Task: estimate the ωB97M-V//r2SCAN+rVV10 result for the reaction Hf* + 4 F* + 2 NH3(g) → Hf vacancy + HfF2(NH2)2(g) + 2 HF(g) at a top Hf atom (originally bonded to 6 F) on HfF4(100) (1.52 nm² cell) (remark: r2SCAN+rVV10 missed its lab check on which materials etch).
Answer: overall reaction energy per atom removed 6.00 eV